Q: What does GGA-PBEsol give for Ni2In-type MnCoSi (P63/mmc) (on the lattice of MnCoGe)?
A: The density of states within about 0.2 eV of the Fermi level is 0.833 states/eV per atom, the spin polarisation near the Fermi level is -16.36 % and the largest spin moment on one atom is 2.325 μB.
In the lab, unstrained MnCoSi (TiNiSi type, Pnma) shows an ordered moment of 3 μB (for Mn, approximate).

Q: What does LDA give for tungsten phosphide (P-6m2, #187)?
A: The density of states within about 0.2 eV of the Fermi level is 0.368 states/eV per atom and the mean Fermi velocity is 6.996 10⁵ m/s.

Q: What does GGA-PBE give for alpha-molybdenum diboride (-2% (0001) biaxial strain)?
A: The density of states within about 0.2 eV of the Fermi level is 0.483 states/eV per atom and the mean Fermi velocity is 6.571 10⁵ m/s.

Task: estimate the WC result for IrCu (Cmmm).
Answer: density of states within about 0.2 eV of the Fermi level 1.077 states/eV per atom and mean Fermi velocity 3.836 10⁵ m/s

Task: estimate the vdW-DF2 result for germanium.
Answer: density of states within about 0.2 eV of the Fermi level 0.094 states/eV per atom, shear modulus (Hill average) 35.70 GPa, Young's modulus (Hill average) 84.80 GPa, elastic constant C44 44.67 GPa, transverse speed of sound in a polycrystal 2.830 km/s and elastic Debye temperature 309.4 K
When it is measured, the shear modulus is 54.5 GPa (isotropic aggregate from single-crystal elastic data), the Young's modulus is 141 GPa (single crystal), the C44 is 67.1 GPa (diamond structure), the transverse speed of sound is 3.207 km/s (cubic, 0 K) and the Debye temperature is 360 K (diamond, mean value).

Task: estimate the TPSS result for TiV2 (Fd-3m, #227) (fixed HfV2 cell).
Answer: density of states within about 0.2 eV of the Fermi level 2.329 states/eV per atom, spin polarisation near the Fermi level -47.18 % and largest spin moment on one atom 0.493 μB

Task: estimate the LDA result for tungsten triselenide (P4/nmm, #129) (remark: doubtful: it relaxed to a cell whose proportions differ from the given one's by over 8%).
Answer: density of states within about 0.2 eV of the Fermi level 0.332 states/eV per atom

Q: What does r²SCAN give for Ti2NiCu (P21/m, #11)?
A: The density of states within about 0.2 eV of the Fermi level is 0.626 states/eV per atom.

Q: What does GGA-PBEsol give for RuPtPdNi (Pmmm, #47) (+4.5% shear, axes [001] and [010])?
A: The density of states within about 0.2 eV of the Fermi level is 1.520 states/eV per atom, the energy relative to the unstrained cell is 11.96 meV/atom and the shear stress is 6.441 GPa.

Q: What does revPBE+D3(BJ) give for Cu3PSb (P-6m2) (at 15 GPa)?
A: The density of states within about 0.2 eV of the Fermi level is 0.615 states/eV per atom.

Task: estimate the PBE+D3(BJ) result for HfSe2 (P-3m1) (on the lattice of HfS2).
Answer: density of states within about 0.2 eV of the Fermi level 0.114 states/eV per atom

Q: What does GGA-PBEsol give for Pt2AgIn (P4/mmm)?
A: The density of states within about 0.2 eV of the Fermi level is 0.249 states/eV per atom, the mean Fermi velocity is 5.945 10⁵ m/s, the shear modulus (Hill average) is 63.80 GPa, the Young's modulus (Hill average) is 171.8 GPa, the elastic constant C11 is 245.4 GPa and the elastic constant C12 is 146.9 GPa.

Task: estimate the GGA-PBE result for WMo (Ama2, #40) (biaxially strained by +3.6% in the (010) plane, cell otherwise fixed).
Answer: density of states within about 0.2 eV of the Fermi level 0.506 states/eV per atom, energy relative to the unstrained cell 75.66 meV/atom and mean in-plane stress, positive in tension 19.19 GPa

Q: What does r²SCAN give for VNbP2 (P3m1, #156) (under 6 GPa pressure)?
A: The density of states within about 0.2 eV of the Fermi level is 0.648 states/eV per atom.

Task: estimate the GGA-PBE result for LiLaAg2 (P4/mmm, #123) (uniaxial strain ε = +0.8% along [110]).
Answer: density of states within about 0.2 eV of the Fermi level 0.688 states/eV per atom, mean Fermi velocity 5.006 10⁵ m/s, energy relative to the unstrained cell 0.066 meV/atom and uniaxial stress, positive in tension 0.170 GPa

Q: What does LDA give for In2TeSe (P4/mmm, #123) (remark: doubtful: the k-mesh, or the interpolation on it, may be too coarse)?
A: The density of states within about 0.2 eV of the Fermi level is 0.555 states/eV per atom and the mean Fermi velocity is 6.135 10⁵ m/s.

Task: estimate the r²SCAN result for Au3Ag3Sn2 (Amm2, #38) (-3.6% (001) biaxial strain).
Answer: density of states within about 0.2 eV of the Fermi level 0.275 states/eV per atom

Task: estimate the LDA result for NiAu (C2/m, #12) (-3% (100) biaxial strain).
Answer: density of states within about 0.2 eV of the Fermi level 1.186 states/eV per atom, spin polarisation near the Fermi level -53.47 % and largest spin moment on one atom 0.302 μB

Task: estimate the GGA-PBE result for ZrTi2NiSi4 (Pm, #6) (+3% shear, axes [100] and [010]).
Answer: density of states within about 0.2 eV of the Fermi level 0.577 states/eV per atom, energy relative to the unstrained cell 2.878 meV/atom and shear stress 2.060 GPa

Q: What does GFN1-xTB (tight binding) give for SnSi6C3 (Cm, #8) (+3.6% shear, axes [100] and [010])?
A: The density of states within about 0.2 eV of the Fermi level is 0.248 states/eV per atom.

Task: estimate the GGA-PBEsol result for AuCuIn8 (C222, #21) (-1.5% (001) biaxial strain) (remark: doubtful).
Answer: density of states within about 0.2 eV of the Fermi level 0.370 states/eV per atom and energy relative to the unstrained cell 3.858 meV/atom

Q: What does WC give for Nb2CuAl (Pmmm, #47) (+2% (001) biaxial strain)?
A: The density of states within about 0.2 eV of the Fermi level is 0.687 states/eV per atom, the mean Fermi velocity is 3.705 10⁵ m/s and the mean in-plane stress, positive in tension is 4.308 GPa.

Q: What does r²SCAN give for Ag2PbSiO4 (P-3m1) (at 4 GPa)?
A: The density of states within about 0.2 eV of the Fermi level is 0.140 states/eV per atom.

Task: estimate the GGA-PBE result for indium (I41/amd, #141).
Answer: density of states within about 0.2 eV of the Fermi level 0.569 states/eV per atom and mean Fermi velocity 12.40 10⁵ m/s

Task: estimate the revPBE result for SnPbGe2 (R3m, #160).
Answer: density of states within about 0.2 eV of the Fermi level 0.109 states/eV per atom

Task: estimate the GGA-PBEsol result for In4C3 (R-3m, #166).
Answer: density of states within about 0.2 eV of the Fermi level 0.051 states/eV per atom

Task: estimate the GGA-PBE result for SiSn (I-4m2, #119).
Answer: density of states within about 0.2 eV of the Fermi level 0.415 states/eV per atom and mean Fermi velocity 12.18 10⁵ m/s

Task: estimate the rSCAN result for Zn5In3 (P3m1, #156).
Answer: density of states within about 0.2 eV of the Fermi level 0.359 states/eV per atom

Task: estimate the r²SCAN result for Ta3Ge4Si2 (C222, #21) (uniaxial strain ε = +1% along [001]).
Answer: density of states within about 0.2 eV of the Fermi level 0.360 states/eV per atom, energy relative to the unstrained cell 1.960 meV/atom and uniaxial stress, positive in tension 4.088 GPa

Task: estimate the r²SCAN result for HfTi3NbN5 (I4mm, #107).
Answer: density of states within about 0.2 eV of the Fermi level 0.361 states/eV per atom

Q: What does r²SCAN give for HfN (P63/mmc) (started as P63/mmc)?
A: The density of states within about 0.2 eV of the Fermi level is 0.252 states/eV per atom.

Q: What does GGA-PBEsol give for Zr5VC4 (P-3m1)?
A: The density of states within about 0.2 eV of the Fermi level is 0.318 states/eV per atom.